Simulation summary

## (0001) face of β-Si3N4 bearing 6.0 NH2 and 6.0 NH per 100 Å², reaction N-H* + As(NMe2)3 → N-As(NMe2)2* + HNMe2 (first ligand exchange), simulation cell of area 1.50 nm²
HSE06-D3(BJ)//r²SCAN+rVV10 results
slab LUMO energy relative to vacuum after the reaction step (any gaseous product removed): -0.86 eV

## Na-In co-doped wurtzite ZnO with 25% Na and 25% In on the cation sites, no applied stress, one SQS realization with cell contents Zn24Na12In12O48, uniformly poled (one domain)
DFT (r2SCAN) results
remark: the same calculation in r2SCAN+rVV10 missed its lab check; uncertain, as one strain is very soft
piezoelectric strain constant d31: -60.4 pm/V
piezoelectric strain constant d15: -27.8 pm/V

## hydrogenated amorphous carbon with 36 atomic percent hydrogen (simulated as C96H54), reaction C-C + HBr → C-Br + H-C of one molecule with one C-C bond, representative site, C–C bond 1.57 Å, attacked C bound to 1 H and 3 C, leaving C bound to 4 C at 98°, 104° and 121° to the bond
r²SCAN+rVV10 results
remark: not checked against measurements; the glass is a bond-switching model
energy of the molecular precursor state relative to the gas-phase molecule plus the empty glass: 1.38 eV

## polar orthorhombic (Pca21) Hf0.5Zr0.5O2 with Mg on 6.25% of the cation sites and Ta on 12.5% of the cation sites, stress-free, one quasi-random Hf13Zr13Ta4Mg2O64 cell, uniform polarization reversal with oxygen crossing the cation planes, through Pbcm
r²SCAN+rVV10 results
remark: this method missed its lab check; real films switch at far lower fields
intrinsic coercive field from the maximum slope of the switching path, forward: 15.8 MV/cm
Ec,int from the path's maximum slope, backward direction: 17.1 MV/cm

## Mg-Zr co-doped wurtzite AlN with 8.33% Mg and 8.33% Zr on the cation sites, (0001) film, biaxial strain ε = -3%, one Al40Mg4Zr4N48 quasirandom cell, lowest-lying unconstrained +P to −P path found, 48 f.u.
r²SCAN+rVV10 results
transition-state volume per cation: 21.37 Å3
transition-state c/a ratio: 1.691
calculated bandgap energy (at the transition state): 2.33 eV

## gas-phase formation of Rh(SiCl3)Cl2 and SiCl4 from RhCl3 and Si2Cl6 by silylation
r²SCAN-D4 on a saddle from the learned potential OrbMol-v2 results
remark: not checked against measurements; DFT didn't confirm this saddle; a ground state's spin is unsure
saddle-point electronic energy on the singlet PES relative to the reactant asymptote: 60.4 kJ mol⁻¹

## gas-phase insertion ScCp2Cl + SiF2 → Sc(SiClF2)Cp2
PBE0-D3(BJ)//ωB97X-D3(BJ) results
remark: the same calculation in ωB97M-V missed its lab check on transition metals' reaction enthalpies; the bond is only partly broken in the product
enthalpy of reaction at 298 K: -106.4 kJ mol⁻¹

## B1 magnesia, Ti_Mg center, charge +1, spin 1/2, about D4h symmetry, nucleus: Mg with 6 O at 2.08 to 2.13 Å, 3.0 Å from the atom with the most spin, mean of 4 alike
r²SCAN on HSE06 geometries results
remark: the isotropic part lacks core polarization
²⁵Mg isotropic hyperfine coupling constant: -0.61 MHz
axial component b of the ²⁵Mg hyperfine tensor (A∥ = A_iso + 2b): -0.15 MHz

## surface reaction Si2H6_ads → SiH3SiH2_ads + H_ads on Mo(321) with 10.8 × 10¹⁴ cm⁻² of preadsorbed F, A = 1.11 nm²
harmonic transition-state theory on optB88-vdW//rev-vdW-DF2 results
remark: the same calculation in rev-vdW-DF2 missed its lab check on clean surfaces' barriers; an adsorbed state may be short-lived; the saddle is mainly another motion than the bond's breaking
common logarithm of the rate constant of the back reaction in s⁻¹ per site, at 300 °C and unit coverages: 10.6

## amorphous In-Ga-Zn-O (In:Ga:Zn = 2:3:1), In atom (bonded to 5 O at 2.01 to 2.43 Å), sample 6, generated by quenching, no defect introduced
DFT (r2SCAN) results
remark: such values missed their lab check, which had only other elements; a learned potential made the glass; the sign means little, as η is near 1
¹¹⁵In NMR quadrupolar coupling parameter C_Q: -412 MHz
EFG asymmetry parameter η: 0.90

## beta-Ga2O3 (C2/m), Al on Ga's site next to Mg on Ga's site, charge 0, spin 1/2, on the Ga site with 6 O at a mean 2.00 Å and the Ga site with 6 O at a mean 2.00 Å, about C1 symmetry, nucleus: Mg with 6 O at 1.97 to 2.17 Å, part of the defect, 2.17 Å from the atom with the most spin
hybrid DFT (HSE06) results
remark: the isotropic part lacks core polarization
smallest-magnitude principal value of the ²⁵Mg hyperfine tensor: 1.28 MHz
principal value of A(²⁵Mg) with the second-largest magnitude: 2.06 MHz
principal value of A(²⁵Mg) with the greatest magnitude: 2.07 MHz

## bilayer of H-MoSeTe (Se-Mo-Te from the bottom) midway between AbA BaB and AbA CbC stacking, bottom-up stacking notation, uppercase anions
HSE06-D3(BJ) on r²SCAN+rVV10 geometries results
remark: not checked against measurements
electrostatic potential difference (vacuum above minus vacuum below): 1509.3 mV

## Ba-doped polar orthorhombic Hf0.5Zr0.5O2 (Pca2₁) with Ba on 3.12% of cation sites and charge-compensating vacancies on 1.56% of O sites, εxx = εyy = +2% referred to the polar phase's (001) plane, this phase's own lowest-energy orientation, one SQS realization, Zr16Hf15BaO63
HSE06 on r²SCAN+rVV10 geometries results
remark: not checked against measurements
film energy relative to the polar orthorhombic phase (Pca2_1) film: -14.0 meV per formula unit

## H2SO4-promoted Si–N hydrolysis of the silicon nitride model cluster SiF3-NHSiH3 in water, associative route in 1 M pre-associated etchant with 3 extra explicit solvent waters
PBE0-D3(BJ)/SMD//B3LYP-D4 results
remark: this method missed its lab check; no saddle was found, so a constrained structure stands in for it; in ωB97M-V/SMD it lies below a neighboring minimum, so is no barrier from that side
ΔG_TS1 referenced to the separate reactants (Si–O bond making and H transfer, T = 25 °C): 38.7 kJ mol⁻¹

## bixbyite Y2O3(111) ALD starting surface with 3.1 bridging hydroxyls (OH) per nm², reaction O-Y(C5H5)2* + H2O → O-Y(C5H5)(OH)* + CpH (co-reactant's ligand exchange; following O-H* + YCp3 → O-Y(C5H5)2* + CpH; the grafted Y is bonded to one O and one OH of the surface), surface supercell of 1.94 nm²
transition-state theory on rev-vdW-DF2//r²SCAN+rVV10 results
remark: r2SCAN+rVV10 missed its lab check on barriers; the barrier may be largely the molecule's release from another site
log10 r (r in s⁻¹ per free site), from the gas phase at 1 Torr and 200 °C: 2.8
log10 r (r in s⁻¹ per free site), from the gas phase at 1 Torr and 300 °C: 2.8
log10 r (r in s⁻¹ per free site), from the gas phase at 1 Torr and 400 °C: 2.8
log10[k(100 °C)/s⁻¹], starting from the adsorbed state: 0.3
log10[k(200 °C)/s⁻¹], starting from the adsorbed state: 3.0
log10[k(300 °C)/s⁻¹], starting from the adsorbed state: 4.7

## surface reaction HCOOH* → COOH* + H* over Rh(211) in the presence of 1.7 adsorbed acac groups per nm², 1.78 nm² cell, acac: acetylacetonate
harmonic transition-state theory on optB88-vdW//rev-vdW-DF2 results
remark: the same calculation in rev-vdW-DF2 missed its lab check on clean surfaces' barriers; no saddle, as the path falls straight to the products
log10 of the forward rate constant in s⁻¹ at 200 °C: 10.0
log10 of the forward rate constant in s⁻¹ at 300 °C: 10.4
log10 of the forward rate constant in s⁻¹ at 400 °C: 10.7
common logarithm of the rate constant of the back reaction in s⁻¹ per site, at 300 °C and unit coverages: 2.8

## one Si atom + pristine monolayer graphene (free-standing), TS geometry for crossing the membrane
r²SCAN+rVV10 results
remark: bonds of the sheet break open
guest harmonic frequency ω (highest mode, sheet held rigid): 485 cm⁻¹
frozen-sheet ν̃_harm of the 2nd highest guest mode: 403 cm⁻¹
harmonic wavenumber ν̃ of the 3rd highest guest mode (rigid sheet): 178 cm⁻¹

## a-In-Ga-O (cation ratio In:Ga = 2:1), O atom (bonded to 4 In; 2.85 Å from the defect) at an O vacancy (charge 0; the missing O was bonded to 2 In and 1 Ga; nearest metals In at 1.6 Å, Ga at 1.7 Å, In at 2.6 Å, In at 3.3 Å and In at 3.6 Å)
DFT (r2SCAN) results
remark: such values missed their lab check; a learned potential made the glass
¹⁷O quadrupolar coupling constant C_Q: 2.83 MHz
EFG asymmetry parameter η: 0.45

## HZO (Pc), (La_Zr–Y_Zr) defect complex, polar orthorhombic phase, Hf and Zr in alternate (001) planes, charge 0, atom: O with 1 O at 1.50 Å, 1 Hf at 2.13 Å, 1 Y at 2.16 Å and 1 La at 2.96 Å, 2.2 Å from the defect
r²SCAN ΔSCF results
remark: such values missed their lab check; less sure, as charge may have moved towards the hole
O 1s XPS chemical shift vs. the equivalent site in the defect-free crystal: 2.72 eV
O 1s BE shift referenced to the mean over O sites in the pristine host: 2.50 eV
final-state relaxation contribution to the O 1s BE shift from the perfect-lattice value at the same site: 0.09 eV

## antipolar o-ZrO2 (Pbca) with 12.5% of cation sites occupied by Sc and 6.25% by W, σ = 0, single SQS configuration, Zr26Sc4W2O64
DFT (PBEsol) results
remark: not checked against measurements
shortest lattice parameter of the pseudocubic cell: 5.003 Å
intermediate axis length of the pseudocubic unit cell: 5.056 Å
longest pseudocubic lattice parameter: 5.228 Å

## InGaZnO4 (P2/m), Sn on Ga's site next to interstitial F, with its cations ordered, net spin 1 μB at charge +1 and 0 μB at charge 0
r²SCAN + one-dimensional multiphonon theory with HSE06 coupling results
remark: one charge would lose its carrier to a band; from an extrapolated curve; other routes probably dominate; such values missed their lab check badly, and real capture can be far faster
hole capture cross section by direct multiphonon emission at 300 K for the defect in charge state 0: 3.2e-23 cm²

## (OH + H)/Si(100)-(2×1) (one pair per dimer, all OH on one side of the row), Ge atom (in Cl3Ge; bonded to 3 Cl, and to Si of the surface) of reacted GeCl4 (split into Cl3Ge (on Si) and Cl (on Si)), areal coverage of 0.85 per square nanometer
r²SCAN ΔSCF on r²SCAN+rVV10 geometries results
remark: its lab check passed, but had no case like this; the surface is metastable, as it has a lower form; includes a rearrangement of the slab; a 3p hole stands in for the 3d one; other products may be lower
Ge 3d5/2 core-level binding energy (CLBE, from the surface's pre-adsorption vacuum level, aligned to one measured peak): 36.01 eV

## reaction between surface-bound RuCl4 and Al that leaves RuCl3 and AlCl adsorbed on a RuAl(110) surface terminated by both aluminum and ruthenium
RPBE//rev-vdW-DF2 results
activation barrier with respect to the separately adsorbed reactants: 0.80 eV

## rearrangement of adsorbed Ta(NH3)I5 to adsorbed Ta(NH2)(HI)I4 on the N-terminated (10-11) surface of ε-TaN
r²SCAN+rVV10//rev-vdW-DF2 results
remark: this method puts whole depositions too far uphill
reaction energy with each species adsorbed separately: 1.51 eV